compound & system & functional & remark & shortest distance from the molecule's O to the surface's H [Å] & net Bader charge of the adsorbed molecule [e] \\
\hline
dried amorphous SiO2, with strained, exposed Si and 1.4 free OH per nm² & tricarbonyl(trimethylenemethane)ruthenium adsorbed, 1.45 nm² cell & r2SCAN+rVV10 & one patch of a glass that a learned potential made; the slab has a lower form & 2.33 & -0.01 \\